27R-SiC / HSE06 (on a learned potential's structures, which DFT didn't relax again where its forces were small, with any size correction from that potential's own relaxations, and in HSE06's lattice) / HSE06-calculated migration energy E<sub>m</sub> of Cu_i along the easiest route 1.73 eV